Simulation summary

Crystal  Symmetry  Case  Theory  Remark  Result
RuAl<sub>2</sub>  Fddd  indium-for-aluminum substitution, 1 in 32  hybrid DFT (HSE06)  -  energy of substitution 1.75 eV
MgNiO<sub>3</sub>(001) surface  Pnma  4.9 Å film  DFT (PBEsol)  -  specific surface energy 1.24 J/m^2
MgNi<sub>3</sub>F<sub>8</sub>  R-3m  sheet, 2 layers  vdW-DF  -  electron affinity (EA) 5.78 eV
TiCo<sub>2</sub>Al<sub>3</sub>  P4/mmm  neutral titanium-on-cobalt antisite, 24-atom cell, from the pure elements  SevenNet-l3i5 (machine-learned potential)  -  formation enthalpy 1.71 eV
La<sub>2</sub>ScGe<sub>2</sub>  P4/mbm  -  hybrid DFT (HSE06)  -  D(E) averaged from about 0.4 eV below to about 0.4 eV above E<sub>F</sub> 0.542 states/eV per atom
Y<sub>3</sub>Zn<sub>2</sub>Ga<sub>4</sub>  C2/m  zirconium-for-yttrium substitution (site 2 of 2), 1 in 9  DFT (r2SCAN)  -  energy of substitution 0.52 eV
NaBa2Ni3O6  Fmmm  neutral Na interstitial, 24-atom cell  SCAN  -  M<sub>tot</sub> per cell 1 μ_B; maximum site-projected spin moment 0.416 μ_B
LiLaGe<sub>2</sub>  Pnma  neutral lithium vacancy, 32-atom cell, from the pure elements  DFT (PBEsol)  -  formation enthalpy 1.21 eV
NiSbAs  Pmn2<sub>1</sub>  neutral nickel-on-arsenic antisite, 24-atom cell  hybrid DFT (HSE06)  -  D(E) averaged from about 0.4 eV below to about 0.4 eV above E<sub>F</sub> 0.325 states/eV per atom
Fe<sub>2</sub>Rh<sub>2</sub>Pt<sub>5</sub>  Fmmm  -  DFT (PBEsol)  -  D(E) averaged from about 0.2 eV below to about 0.2 eV above E<sub>F</sub> 1.107 states/eV per atom; spin polarization near the Fermi level -1.02 %; maximum site-projected spin moment 3.019 μ_B
Co2Ni7  P-31m  (11-20) surface, 6.4 Å film  MACE-MPA-0 (machine-learned potential)  -  specific surface energy 2.58 J/m^2
TaW<sub>5</sub>Mo<sub>4</sub>  P4/mmm  -  rev-vdW-DF2  doubtful: it includes the strain energy of another functional's geometry  ΔH<sub>f</sub> -0.04 eV/atom
Ti3NbGe8  C222  neutral Ti vacancy (site 2 of 2), 24-atom cell, from the pure elements  hybrid DFT (HSE06)  doubtful: it includes the strain energy of another functional's geometry  formation enthalpy 3.41 eV
CrRu<sub>3</sub>  P-6m2  -  SevenNet-l3i5 (machine-learned potential)  -  volume per atom 13.7 Å³/atom
barium bismuth oxyborate (BaBiBO<sub>4</sub>)  C2/m  -  hybrid DFT (HSE06)  -  calculated maximum bandgap in the neighbourhood of the Fermi energy 4.188 eV; calculated occupied-unoccupied gap 4.188 eV
LaPdGa2Si  Imm2  (100) surface, 4.2 Å film  hybrid DFT (HSE06)  -  vacuum work function 3.85 eV